Calculated properties

[optB86b-vdW] CsRb3AuBr3 (Amm2) (remark: doubtful: it includes the strain energy of another functional's geometry): energy relative to the composition-weighted average of Cs4AuBr3 and Rb4AuBr3 in their Cmmm forms = 3.112 meV atom⁻¹